Computed values

Crystal; System; Theory; new F–Mg bond length in the product [Å]; new B–O bond length in the product [Å]
clean MgO(100); ligand transfer O* + BF3 → O-BF2* + F*, which hands F to a top Mg atom (originally bonded to 5 O), simulation cell with a 1.41 nm² cross-section parallel to the surface; r2SCAN+rVV10; 2.02; 1.34